Simulation summary

crystal; symmetry; method; theoretical band gap [eV]
tetragonal strontium gallium tantalate; No. 87; PBE0; 6.51